Simulation summary

compound & symmetry & system & functional & remark & result \\
\hline
rhombohedral perovskite lanthanum aluminium oxide & - & aluminum vacancy, total magnetic moment 1 μB for q = -2 and 0 μB for q = -3 & DD-r²SCAN & one charge is never the lowest (negative U) & (2-/3-) defect level above the top of the valence band 1.32 eV; (2-/3-) defect level below the bottom of the conduction band 4.92 eV \\
monoclinic zirconium(IV) oxide & - & zirconium-site rhodium & r²SCAN with HSE06 band edges & less sure for a partly filled d or f shell; a charge may not be stable; an unsure finite-size correction; the host's gap may be too narrow & (3-/5-) defect level above the top of the valence band 5.06 eV; (3-/5-) defect level below the bottom of the conduction band 0.15 eV \\
α-quartz SiO2 & P3221 & As on Si's site next to a vacancy of Si, in its lowest form at each charge & HSE06 & depends on the cell's size; not checked against measurements & (+/0) defect level above the top of the valence band 2.56 eV; pressure derivative of the (+1/0) level position above the valence-band maximum 96 meV/GPa; ∂(E$_{CBM}$ − ε(+1/0))/∂P 9 meV/GPa \\
bixbyite diindium trioxide & - & defect pair of an indium vacancy and indium-site molybdenum, first In site 6-coordinate by O, mean 2.19 Å, second In site 6-coordinate by O, mean 2.19 Å, spin-only moments 1 μB (charge +3) and 0 μB (charge +2) & DD-r²SCAN & one charge is never the lowest (negative U) & (3+/2+) defect level above the top of the valence band 1.88 eV; (3+/2+) defect level below the bottom of the conduction band 1.64 eV \\
MgZnO2 & Pmc21 & Nb on Zn's site, an ordered alloy & r²SCAN with HSE06 band edges & less sure for a partly filled d or f shell; an unsure finite-size correction; the host's gap may be too narrow & (3+/2+) defect level above the top of the valence band 2.28 eV; (3+/2+) defect level below the bottom of the conduction band 1.58 eV; (2+/+) defect level above the top of the valence band 3.33 eV; (2+/+) defect level below the bottom of the conduction band 0.54 eV \\
cubic dysprosium sesquioxide & - & gold at an interstitial site & G₀W₀@r²SCAN + r²SCAN relaxation energies & a lower state may be missing; spin-orbit coupling matters here, and is left out; less sure for a partly filled d or f shell; the carriers may be the host's own; the host's gap may be too narrow; not converged with the cell's size; not checked against measurements & (+/-) defect level above the top of the valence band 3.39 eV \\
diamond (carbon) & - & carbon self-interstitial, overall spin moment 1 μB when the defect charge is -1, 0 μB when it is -2, metastable arrangement when it is -1 & HISS & this method missed its lab check & (-/2-) defect level above the top of the valence band 5.50 eV; (-/2-) defect level below the bottom of the conduction band 0.52 eV \\
cubic scandium sesquioxide & - & oxygen-site selenium & r²SCAN with HSE06 band edges & an unsure finite-size correction; the host's gap may be too narrow & (6+/4+) defect level above the top of the valence band 0.60 eV; (6+/4+) defect level below the bottom of the conduction band 5.09 eV; (4+/2+) defect level above the top of the valence band 1.55 eV; (4+/2+) defect level below the bottom of the conduction band 4.15 eV \\
Aurivillius-phase SrBi2Ta2O9 & Cmc21 & C on O's site, on the 8b site with 1 Ta neighbours at a mean 1.89 Å & HSE06 & an unsure finite-size correction; the host's gap is unsure & (6+/2-) defect level above the top of the valence band 3.12 eV; (6+/2-) defect level below the bottom of the conduction band 0.64 eV \\
Si$_{2}$CN$_{4}$ (silicon carbodiimide nitride) & Aea2, #41 & carbon-site tantalum & G₀W₀@r²SCAN + r²SCAN relaxation energies & spin-orbit coupling matters here, and is left out; less sure for a partly filled d or f shell; the host's gap may be too narrow; not converged with the cell's size; not checked against measurements & (2+/+) defect level above the top of the valence band 0.95 eV \\
wurtzite gallium mononitride & P6$_{3}$mc, #186 & defect pair of gallium-site tin and nitrogen-site sulfur, overall spin moment 0 μB when the defect charge is +2, 1 μB when it is +1, metastable arrangement when it is +2 & HISS & the pair isn't bound at some charges; this method missed its lab check & (2+/+) defect level above the top of the valence band 3.50 eV; (2+/+) defect level below the bottom of the conduction band 0.55 eV \\
ordered Hf$_{0.5}$Zr$_{0.5}$O$_{2}$ & Pc, #7 & defect pair of an oxygen vacancy and hafnium-site magnesium, chemically ordered alloy, most stable configuration at every charge state & DD-r²SCAN & a doubtful electronic state; its two charges lie on unlike sites or axes; not checked against measurements & (-/2-) defect level above the top of the valence band 4.95 eV; pressure derivative of the (-1/-2) level position above the valence-band maximum -9 meV/GPa; ∂(E$_{CBM}$ − ε(-1/-2))/∂P 22 meV/GPa \\
Ga7AlAs8 & F-43m & interstitial P, an ordered alloy & HSE06 & a lower state may be missing; spin-orbit coupling matters here, and is left out; a charge may not be stable; this method missed its lab check & (+/0) defect level above the top of the valence band 0.81 eV; (+/0) defect level below the bottom of the conduction band 0.68 eV; (0/-) defect level above the top of the valence band 0.87 eV; (0/-) defect level below the bottom of the conduction band 0.62 eV \\
diamond cubic elemental silicon & Fd$\bar{3}$m, #227 & defect pair of a substitutional carbon atom and a substitutional carbon atom, total magnetic moment 0 μB for q = 0 and 1 μB for q = -1 & DD-r²SCAN & the spin is unsure; may be a broken-symmetry spin state; the pair isn't bound at some charges & (0/-) defect level above the top of the valence band 0.56 eV; (0/-) defect level below the bottom of the conduction band 0.59 eV \\
ordered ZnSe$_{0.25}$S$_{0.75}$ & P$\bar{4}$3m, #215 & carbon at an interstitial site, atomically ordered alloy & DD-RSH-CAM & a lower state may be missing; a charge may not be stable; this method missed its lab check & (4+/3+) defect level above the top of the valence band 0.13 eV; (4+/3+) defect level below the bottom of the conduction band 3.58 eV; (3+/2+) defect level above the top of the valence band 0.68 eV; (3+/2+) defect level below the bottom of the conduction band 3.02 eV; (2+/+) defect level above the top of the valence band 0.81 eV; (2+/+) defect level below the bottom of the conduction band 2.90 eV \\
tetragonal tin(II) oxide & - & chlorine at an interstitial site & DD-RSH-CAM + a hydrogenic model with r²SCAN's band mass & an unsure finite-size correction; a lower state may be missing; the host's gap may be too wide; this method missed its lab check & (+/0) defect level above the top of the valence band 0.55 eV \\
monoclinic gallium sesquioxide & - & defect pair of a gallium vacancy and oxygen-site fluorine, mean bond lengths 1.84 Å to the 4 O neighbours of the Ga site and 1.91 Å to the 3 Ga neighbours of the O site, net magnetization 2 μB at charge 0 and 1 μB at charge -1 & DD-r²SCAN & - & (0/-) defect level above the top of the valence band 1.91 eV; (0/-) defect level below the bottom of the conduction band 3.64 eV \\
4H-SiC & P63mc & Mg on Si's site next to Mg on Si's site, on the hexagonal site of Si and the quasi-cubic site of Si, net spin 3 μB at charge -1 and 2 μB at charge -2, in a metastable form at charge -2 & DD-r²SCAN & the spin is unsure; the pair isn't bound at some charges & (-/2-) defect level above the top of the valence band 1.26 eV; (-/2-) defect level below the bottom of the conduction band 2.25 eV \\
CdI2-type hafnium(IV) sulfide & - & iron at an interstitial site & HSE06 & a lower state may be missing; less sure for a partly filled d or f shell; this method missed its lab check & (2+/+) defect level above the top of the valence band 1.47 eV; (2+/+) defect level below the bottom of the conduction band 0.39 eV; (+/0) defect level above the top of the valence band 1.79 eV; (+/0) defect level below the bottom of the conduction band 0.07 eV \\
cubic yttrium sesquioxide & - & defect pair of an oxygen vacancy and yttrium-site hafnium, ground-state configuration in each charge state & DD-r²SCAN & not checked against measurements & (+/0) defect level above the top of the valence band 5.80 eV; pressure derivative of the (+1/0) level position above the valence-band maximum 10 meV/GPa; ∂(E$_{CBM}$ − ε(+1/0))/∂P 19 meV/GPa \\
β-trisilicon tetranitride & - & tantalum at an interstitial site, overall spin moment 1 μB when the defect charge is 0, 0 μB when it is -1, metastable arrangement when it is -1 & HSE06 & one charge is never the lowest (negative U) & (0/-) defect level above the top of the valence band 5.22 eV; (0/-) defect level below the bottom of the conduction band 0.55 eV \\
rutile SnO2 & P42/mnm & Ta on Sn's site next to Zn on Sn's site, in its lowest form at each charge & DD-r²SCAN & not checked against measurements & (+/0) defect level above the top of the valence band 1.10 eV; pressure derivative of the (+1/0) level position above the valence-band maximum -5 meV/GPa; ∂(E$_{CBM}$ − ε(+1/0))/∂P 58 meV/GPa \\
ZrSiO$_{4}$ (zirconium(IV) silicate) & I4$_{1}$/amd, #141 & zirconium-site germanium & DD-RSH-CAM & the carriers may be the host's own; a charge may not be stable & (2+/0) defect level above the top of the valence band 1.81 eV; (2+/0) defect level below the bottom of the conduction band 6.19 eV \\
ordered GeSe$_{0.25}$S$_{0.75}$ & P$\bar{1}$, #2 & germanium-site carbon, at the 2i position of the ordered alloy, a site surrounded by 2 S and 1 Se atoms at 2.47 Å on average & HSE06 & - & (-/2-) defect level above the top of the valence band 1.34 eV; (-/2-) defect level below the bottom of the conduction band 0.30 eV \\
o-hafnium(IV) oxide & Pca2$_{1}$, #29 & defect pair of hafnium-site tantalum and oxygen-site nitrogen, ground-state configuration in each charge state & DD-r²SCAN & its two charges lie on unlike sites or axes; not checked against measurements & (+/0) defect level above the top of the valence band 2.12 eV; pressure derivative of the (+1/0) level position above the valence-band maximum 2 meV/GPa; ∂(E$_{CBM}$ − ε(+1/0))/∂P 9 meV/GPa \\
zinc-blende GaP & F-43m & Ga on P's site, in its lowest form at each charge & HSE06 & the spin is unsure; not checked against measurements & (0/-) defect level above the top of the valence band 0.84 eV; pressure derivative of the (0/-1) level position above the valence-band maximum -3 meV/GPa; ∂(E$_{CBM}$ − ε(0/-1))/∂P -17 meV/GPa \\
rhombohedral barium metatitanate & R3m, #160 & barium-site zirconium & DD-RSH-CAM & not converged with the cell's size; less sure for a partly filled d or f shell & (2+/+) defect level above the top of the valence band 3.82 eV; (2+/+) defect level below the bottom of the conduction band 1.37 eV \\
Al$_{7}$BN$_{8}$ & Cm, #8 & gold at an interstitial site, atomically ordered alloy & r²SCAN with HSE06 band edges & a lower state may be missing; spin-orbit coupling matters here, and is left out; less sure for a partly filled d or f shell; the carriers may be the host's own; a charge may not be stable; the host's gap may be too narrow & (2-/3-) defect level above the top of the valence band 4.68 eV; (2-/3-) defect level below the bottom of the conduction band 0.40 eV \\
ordered Sc$_{0.125}$Al$_{0.875}$N & Cm, #8 & scandium-site platinum, atomically ordered alloy & HSE06 & spin-orbit coupling matters here, and is left out; less sure for a partly filled d or f shell; a charge may not be stable; the carriers may be the host's own; the host's gap may be too narrow & (3+/2+) defect level above the top of the valence band 0.28 eV; (3+/2+) defect level below the bottom of the conduction band 5.07 eV \\
ordered In$_{0.25}$Al$_{0.75}$P & P$\bar{4}$3m, #215 & boron at an interstitial site, atomically ordered alloy & r²SCAN with HSE06 band edges & a lower state may be missing; the host's gap may be too narrow & (+/0) defect level above the top of the valence band 1.71 eV; (+/0) defect level below the bottom of the conduction band 0.70 eV; (0/-) defect level above the top of the valence band 2.02 eV; (0/-) defect level below the bottom of the conduction band 0.38 eV \\
a vacancy of W in free-standing monolayer WS2 (2H) under 2% biaxial tension & - & - & dielectric-dependent range-separated hybrid r²SCAN & a charge is only barely stable; such values missed their lab check & (-/2-) defect level above the top of the valence band 2.31 eV; (-/2-) defect level below the bottom of the conduction band 0.11 eV; charge-state transition energy E(-1/-2) on the absolute vacuum scale -4.01 eV \\
cristobalite-like germanium(IV) selenide & I$\bar{4}$2d, #122 & germanium-site nickel & HSE06 & less sure for a partly filled d or f shell; a charge may not be stable; the host's gap may be too narrow; this method missed its lab check & (+/0) defect level above the top of the valence band 0.09 eV; (+/0) defect level below the bottom of the conduction band 2.35 eV \\